{"compound": "amorphous Al2O3 with 7.2 × 10¹⁴ F atoms/cm²", "system": "reaction F* + Hf(MeCp)2Me(OMe) → OMe* + Hf(MeCp)2MeF (Hf(MeCp)2Me(OMe) = methoxo(methyl)bis(methylcyclopentadienyl)hafnium), 2.22 nm² periodic slab model", "method": "r2SCAN+rVV10", "remark": "this method missed its lab check on barriers; a higher saddle may lie on the way; one patch of a glass that a learned potential made; the slab has a lower form", "activation energy from the adsorbed state [eV]": 1.17, "TS energy relative to separated reactants [eV]": -1.05}
{"compound": "Si0.5Ge0.5(100) with OH on each dimer's Si and H on its Ge, on alternate sides of the row", "system": "reaction Ge-H* + RuO4 → Ge-(RuO4·H)*, 1.22 nm² periodic slab model", "method": "r2SCAN+rVV10", "remark": "this method missed its lab check on barriers; a lower, reacted state exists; an electron probably moves on adsorption; its electronic state is in doubt; one random arrangement of the alloy", "activation energy from the adsorbed state [eV]": 0.17}
{"compound": "hydroxylated monoclinic ZrO2(-111), with 4.5 bridging OH per nm², carrying the product of O-H* + MoO2Br2 → O-MoO2Br* + HBr", "system": "reaction MoO2Br* + H2 → (MoO2Br·H2)* (with its H-H bond parted), 1.33 nm² periodic slab model", "method": "ωB97M-V//r2SCAN+rVV10", "remark": "not checked against measurements", "activation energy from the adsorbed state [eV]": 1.89, "TS energy relative to separated reactants [eV]": 1.69}
{"compound": "monoclinic HfO2(001) after amination to coverages of 3.8 nm⁻² bridging NH2 and 3.8 nm⁻² bridging OH", "system": "reaction MoO2Cl2 → MoO2Cl(H)* + Cl* (addition of the surface's O-H to its oxo ligand, with what it took from the surface in brackets, in which further bonds part too), 1.06 nm² periodic slab model", "method": "ωB97M-V//r2SCAN+rVV10", "remark": "r2SCAN+rVV10 missed its lab check on barriers; a lower path may exist; the saddle may be that of another motion; the slab has a lower form", "activation energy from the adsorbed state [eV]": 1.33, "TS energy relative to separated reactants [eV]": -0.67}